First-principles data

α-cristobalite SiO2(101) with 4.9 single silanols per nm², band of the O-H stretch of OH bonded to Si (one mode per cell) at the reacting site before the step O-Ru(C5H5)(CO)2* + H2O → O-Ru(OH)(CO)2* + CpH (earlier: RuCpEt(CO)2 binds at O-H and loses Et as C2H6), 1.6 nm² cell | r2SCAN+rVV10 (remark: not checked against measurements) | infrared band strength per cell for out-of-plane polarisation: 3.0 km/mol